Calculated properties

## Al₂PSb (P3m1), -3% axial strain in the [112̄0] direction
PBE+D4 results
energy relative to the unstrained structure: 7.268 meV per atom
axial stress under uniaxial loading (tensile positive): -3.237 GPa

## Co₂CuPtAl₄ (P1), +1.6% axial strain in the [001] direction
PET-OMAD-S (machine-learned potential) results
energy relative to the unstrained structure: 1.970 meV per atom
axial stress under uniaxial loading (tensile positive): 3.083 GPa

## ScGaAl₂N₄ (Pm), +1.5% axial strain in the [010] direction
DFT-PBEsol results
energy relative to the unstrained structure: 1.894 meV per atom
axial stress under uniaxial loading (tensile positive): 3.550 GPa

## InGaSe₂ (P6₃mc), -0.5% isotropic strain within the (0001) plane
PBE+D3(BJ) results
energy relative to the unstrained structure: 0.470 meV per atom
mean in-plane stress σ_∥ (positive = tensile): -0.468 GPa

## FeCoB2 (Pmc21), +2.4% uniaxial strain along [001], other dimensions held
DFT-PBE results
remark: doubtful
energy relative to the unstrained structure: 5.062 meV per atom

## cubic perovskite KNiF₃, +0.8% isotropic strain within the (001) plane
RPBE results
remark: doubtful
energy relative to the unstrained structure: 0.760 meV per atom
mean in-plane stress σ_∥ (positive = tensile): 1.070 GPa

## GaScO₃ (R3c), +0.8% axial strain in the [112̄0] direction
DFT-PBE results
energy relative to the unstrained structure: 0.417 meV per atom
axial stress under uniaxial loading (tensile positive): 1.669 GPa

## GaAlAsSb (Pmm2), +2% axial strain along [100] at fixed cross-section
MACE-MPA-0 (machine-learned potential) results
energy relative to the unstrained structure: 3.341 meV per atom
axial stress under uniaxial loading (tensile positive): 1.978 GPa

## Y₄Pd₄AlBi (P4/m), +3% axial strain along [100] at fixed cross-section
PW91 results
remark: doubtful
energy relative to the unstrained structure: 7.794 meV per atom

## TaNbCo₄ (P6̄m2), +2.4% isotropic strain within the (0001) plane
SevenNet-0 (machine-learned potential) results
energy relative to the unstrained structure: 12.74 meV per atom
mean in-plane stress σ_∥ (positive = tensile): 6.434 GPa

## HfZr₂N₃ (P3̄m1), +2.4% axial strain along [112̄0] at fixed cross-section
PET-OMAD-S (machine-learned potential) results
energy relative to the unstrained structure: 8.317 meV per atom
axial stress under uniaxial loading (tensile positive): 9.275 GPa

## WMoTe₄, 2D sheet, uniaxially strained in-plane by +1.5%, normal to a shortest lattice vector
Stillinger-Weber (force field) results
energy relative to the unstrained structure: 2.095 meV per atom
2D uniaxial stress σ (positive in tension): 1.211 N/m

## Ir4Pd4GeSi7 (Pm), +3% shear strain between [010] and [001]
PET-OMat-S (machine-learned potential) results
energy relative to the unstrained structure: 3.019 meV per atom
τ: 2.146 GPa

## GeSb₂Te₄ (R3̄m), -2.4% isotropic strain within the (0001) plane
PET-OMat-S (machine-learned potential) results
energy relative to the unstrained structure: 1.996 meV per atom
mean in-plane stress σ_∥ (positive = tensile): -0.523 GPa

## Cd₄SSe₂Te (Pm), +2% isotropic strain within the (001) plane
PET-MAD-S 1.6 (machine-learned potential) results
energy relative to the unstrained structure: 4.779 meV per atom
mean in-plane stress σ_∥ (positive = tensile): 1.307 GPa

## Ga₃AlN₄ (Cm), (001) biaxial strain, ε_∥ = +2%, ε_⊥ = 0
GFN1-xTB (tight binding) results
energy relative to the unstrained structure: 6.939 meV per atom
mean in-plane stress σ_∥ (positive = tensile): 4.133 GPa

## WMoO₆ (P2₁), (001) biaxial strain, ε_∥ = +2%, ε_⊥ = 0
DFT-PBE results
energy relative to the unstrained structure: 3.745 meV per atom
mean in-plane stress σ_∥ (positive = tensile): 2.030 GPa

## NiAs-type NiTe, -0.5% isotropic strain within the (0001) plane
SevenNet-l3i5 (machine-learned potential) results
energy relative to the unstrained structure: 0.457 meV per atom
mean in-plane stress σ_∥ (positive = tensile): -0.794 GPa

## InGa₄AlN₆ (P3m1), -3% axial strain in the [0001] direction
PET-MAD-S 1.6 (machine-learned potential) results
energy relative to the unstrained structure: 11.03 meV per atom
axial stress under uniaxial loading (tensile positive): -9.794 GPa

## MgZn₅O₆ (Cm), +2.4% isotropic strain within the (001) plane
MACE-MPA-0 (machine-learned potential) results
energy relative to the unstrained structure: 8.783 meV per atom
mean in-plane stress σ_∥ (positive = tensile): 4.566 GPa

## In₄Al₂B₂Sb₃As₅ (Amm2), under +2.25% shear between [100] and [010]
MACE-MPA-0 (machine-learned potential) results
energy relative to the unstrained structure: 0.549 meV per atom
τ: 0.300 GPa

## face-centered cubic Al, -2.4% isotropic strain within the (110) plane
MEAM (force field) results
energy relative to the unstrained structure: 7.303 meV per atom
mean in-plane stress σ_∥ (positive = tensile): -2.961 GPa

## CoPt₂NiSi₄ (Pm), -1% isotropic strain within the (010) plane
MACE-MPA-0 (machine-learned potential) results
energy relative to the unstrained structure: 1.708 meV per atom
mean in-plane stress σ_∥ (positive = tensile): -2.049 GPa

## B3 ZnO, +2% isotropic strain within the (111) plane
RPBE results
energy relative to the unstrained structure: 6.669 meV per atom
mean in-plane stress σ_∥ (positive = tensile): 4.235 GPa